Calculated properties

compound & space group & expt. & functional & mean plasma frequency [eV] \\
\hline
La2CuGaSi & Cmcm & - & r2SCAN, from the Fermi surface & 1.91 \\
rock-salt titanium nitride & - & plasma energy = 7 eV & r2SCAN, from the Fermi surface & 7.86 \\